the reaction Ti(N(CH3)2)2* + H* → Ti(N(CH3)2)* + HN(CH3)2* on Si/Ti-terminated C54-TiSi2(131) (axes a < b < c) by rev-vdW-DF2 (remark: the saddle has no imaginary mode on a rigid slab; the surface itself rearranges; the saddle is only one stage's, and another may be higher; DFT didn't follow the whole path) => breaking Ti-C bond distance at the TS 3.67 Å, N-H bond length in the transition state (forming bond) 1.03 Å, q_Bader(ads) at the TS 0.54 e, ΔE_ZPE‡ for the forward reaction 0.21 eV
CH3CH(CH2)CH3 transfer from adsorbed Ti(CH3CH(CH2)CH3)Cl3 to the Al-terminated Al3Ti(110) surface to leave adsorbed TiCl3 by rev-vdW-DF2 => breaking Ti-C bond distance at the TS 3.77 Å, imaginary frequency of the transition state (magnitude, rigid slab) 66 cm⁻¹, q_Bader(ads) at the TS -1.90 e, ΔE_ZPE‡ for the forward reaction -0.06 eV
the reaction Ti(CH3)(NH)Cl3* + H* → Ti(NH)Cl3* + CH4* on N/Ti-terminated TiN(100) by rev-vdW-DF2 => breaking Ti-C bond distance at the TS 2.55 Å, C-H bond length in the transition state (forming bond) 1.52 Å, imaginary frequency of the transition state (magnitude, rigid slab) 1390 cm⁻¹, q_Bader(ads) at the TS -1.00 e, ΔE_ZPE‡ for the forward reaction 0.05 eV
loss of CH3C(CH2)CH3 from Ti(CH3C(CH2)CH3)F3* to form TiF3* + CH3C(CH2)CH3* on γ-TiAl(110) (Al-terminated) by rev-vdW-DF2 => breaking Ti-C bond distance at the TS 3.88 Å, imaginary frequency of the transition state (magnitude, rigid slab) 26 cm⁻¹, q_Bader(ads) at the TS -2.76 e, ΔE_ZPE‡ for the forward reaction -0.05 eV